{"compound": "Sr2PdGaN", "space_group": "P21/m", "method": "r2SCAN", "4d-projected local density of states at the Fermi level per eV per strontium atom": 0.26, "4d-projected local density of states at the Fermi level per eV per palladium atom": 0.092, "4s-projected local density of states at the Fermi level per eV per gallium atom": 0.064, "4p-projected local density of states at the Fermi level per eV per gallium atom": 0.36, "2p-projected local density of states at the Fermi level per eV per nitrogen atom": 0.16}
{"compound": "Ru7Sc4Si6", "space_group": "Im-3m, #229", "method": "r2SCAN", "3d-projected local density of states at the Fermi level per eV per scandium atom": 0.24, "4d-projected local density of states at the Fermi level per eV per ruthenium atom": 1.00, "3p-projected local density of states at the Fermi level per eV per silicon atom": 0.24}
{"compound": "Ga2PPd8", "space_group": "P4/mmm, #123", "method": "r2SCAN", "4d-projected local density of states at the Fermi level per eV per palladium atom": 0.20, "4s-projected local density of states at the Fermi level per eV per gallium atom": 0.17, "4p-projected local density of states at the Fermi level per eV per gallium atom": 0.15, "3p-projected local density of states at the Fermi level per eV per phosphorus atom": 0.27}
{"compound": "CO4Ti8", "space_group": "P-4m2, #115", "method": "r2SCAN", "3d-projected local density of states at the Fermi level per eV per titanium atom": 1.04, "2p-projected local density of states at the Fermi level per eV per carbon atom": 0.15, "2p-projected local density of states at the Fermi level per eV per oxygen atom": 0.090}
{"compound": "Ca12LaSr3", "space_group": "P4/mmm, #123", "method": "r2SCAN", "4d-projected local density of states at the Fermi level per eV per strontium atom": 1.12, "3d-projected local density of states at the Fermi level per eV per calcium atom": 0.63, "5d-projected local density of states at the Fermi level per eV per lanthanum atom": 0.98, "4f-projected local density of states at the Fermi level per eV per lanthanum atom": 0.085}
{"compound": "La2MgNi2", "space_group": "P4/mbm, #127", "method": "r2SCAN", "5d-projected local density of states at the Fermi level per eV per lanthanum atom": 0.93, "4f-projected local density of states at the Fermi level per eV per lanthanum atom": 0.090, "3d-projected local density of states at the Fermi level per eV per nickel atom": 0.34}
{"compound": "LaNi10Zr", "space_group": "Pmmm, #47", "method": "r2SCAN", "5d-projected local density of states at the Fermi level per eV per lanthanum atom": 0.27, "4f-projected local density of states at the Fermi level per eV per lanthanum atom": 0.050, "4d-projected local density of states at the Fermi level per eV per zirconium atom": 0.46, "3d-projected local density of states at the Fermi level per eV per nickel atom": 0.66}
{"compound": "GaMn2Ni3", "space_group": "P-3m1, #164", "method": "r2SCAN", "3d-projected local density of states at the Fermi level per eV per manganese atom": 0.23, "3d-projected local density of states at the Fermi level per eV per nickel atom": 1.01, "4s-projected local density of states at the Fermi level per eV per gallium atom": 0.050, "4p-projected local density of states at the Fermi level per eV per gallium atom": 0.42}
{"compound": "CaNi4B", "space_group": "P6/mmm", "method": "r2SCAN", "3d-projected local density of states at the Fermi level per eV per calcium atom": 0.13, "3d-projected local density of states at the Fermi level per eV per nickel atom": 0.61, "2p-projected local density of states at the Fermi level per eV per boron atom": 0.18}
{"compound": "Pd2PtZn9", "space_group": "P-1, #2", "method": "r2SCAN", "4d-projected local density of states at the Fermi level per eV per palladium atom": 0.12, "5d-projected local density of states at the Fermi level per eV per platinum atom": 0.17, "3d-projected local density of states at the Fermi level per eV per zinc atom": 0.005}
{"compound": "Ni7Pt5", "space_group": "C2/m, #12", "method": "r2SCAN", "3d-projected local density of states at the Fermi level per eV per nickel atom": 0.94, "5d-projected local density of states at the Fermi level per eV per platinum atom": 0.47}
{"compound": "SrMnIrP2", "space_group": "I-4m2", "method": "r2SCAN", "4d-projected local density of states at the Fermi level per eV per strontium atom": 0.10, "3d-projected local density of states at the Fermi level per eV per manganese atom": 0.52, "5d-projected local density of states at the Fermi level per eV per iridium atom": 0.42, "3p-projected local density of states at the Fermi level per eV per phosphorus atom": 0.12}
{"compound": "Ba3PdAu", "space_group": "C2/m", "method": "r2SCAN", "5d-projected local density of states at the Fermi level per eV per barium atom": 0.73, "4d-projected local density of states at the Fermi level per eV per palladium atom": 0.083, "5d-projected local density of states at the Fermi level per eV per gold atom": 0.024}
{"compound": "Mg9Sn5", "space_group": "R-3", "method": "r2SCAN", "5s-projected local density of states at the Fermi level per eV per tin atom": 0.00, "5p-projected local density of states at the Fermi level per eV per tin atom": 0.010}
{"compound": "Ge2IrRhSr", "space_group": "P4/nmm, #129", "method": "r2SCAN", "4d-projected local density of states at the Fermi level per eV per strontium atom": 0.37, "4d-projected local density of states at the Fermi level per eV per rhodium atom": 0.36, "5d-projected local density of states at the Fermi level per eV per iridium atom": 0.53, "4s-projected local density of states at the Fermi level per eV per germanium atom": 0.043, "4p-projected local density of states at the Fermi level per eV per germanium atom": 0.40}
{"compound": "Ag2BaZn2", "space_group": "P-1, #2", "method": "r2SCAN", "5d-projected local density of states at the Fermi level per eV per barium atom": 0.91, "4d-projected local density of states at the Fermi level per eV per silver atom": 0.034, "3d-projected local density of states at the Fermi level per eV per zinc atom": 0.006}
{"compound": "MnAgAu2", "space_group": "Fm-3m", "method": "r2SCAN", "3d-projected local density of states at the Fermi level per eV per manganese atom": 0.27, "4d-projected local density of states at the Fermi level per eV per silver atom": 0.038, "5d-projected local density of states at the Fermi level per eV per gold atom": 0.050}
{"compound": "AuPd6Sb", "space_group": "P-6m2, #187", "method": "r2SCAN", "4d-projected local density of states at the Fermi level per eV per palladium atom": 0.44, "5d-projected local density of states at the Fermi level per eV per gold atom": 0.20, "5s-projected local density of states at the Fermi level per eV per antimony atom": 0.16, "5p-projected local density of states at the Fermi level per eV per antimony atom": 0.21}
{"compound": "Au4Ba3In4", "space_group": "Immm, #71", "method": "r2SCAN", "5d-projected local density of states at the Fermi level per eV per barium atom": 0.66, "5d-projected local density of states at the Fermi level per eV per gold atom": 0.085, "5s-projected local density of states at the Fermi level per eV per indium atom": 0.056, "5p-projected local density of states at the Fermi level per eV per indium atom": 0.88}
{"compound": "Al3PdPt4Y2", "space_group": "P-4m2, #115", "method": "r2SCAN", "4d-projected local density of states at the Fermi level per eV per yttrium atom": 0.52, "4d-projected local density of states at the Fermi level per eV per palladium atom": 0.22, "5d-projected local density of states at the Fermi level per eV per platinum atom": 0.16, "3p-projected local density of states at the Fermi level per eV per aluminum atom": 0.35}
{"compound": "Co7W", "space_group": "P-6m2, #187", "method": "r2SCAN", "5d-projected local density of states at the Fermi level per eV per tungsten atom": 0.62, "3d-projected local density of states at the Fermi level per eV per cobalt atom": 0.91}
{"compound": "CPdTi2", "space_group": "R3m, #160", "method": "r2SCAN", "3d-projected local density of states at the Fermi level per eV per titanium atom": 1.19, "4d-projected local density of states at the Fermi level per eV per palladium atom": 0.28, "2p-projected local density of states at the Fermi level per eV per carbon atom": 0.093}
{"compound": "TaNi2Sb2", "space_group": "Pnma", "method": "r2SCAN+rVV10", "5d-projected local density of states at the Fermi level per eV per tantalum atom": 0.64, "3d-projected local density of states at the Fermi level per eV per nickel atom": 0.42, "5s-projected local density of states at the Fermi level per eV per antimony atom": 0.028, "5p-projected local density of states at the Fermi level per eV per antimony atom": 0.41}
{"compound": "FeMnSi", "space_group": "Pnma, #62", "method": "r2SCAN", "3d-projected local density of states at the Fermi level per eV per manganese atom": 0.31, "3d-projected local density of states at the Fermi level per eV per iron atom": 0.37, "3p-projected local density of states at the Fermi level per eV per silicon atom": 0.10}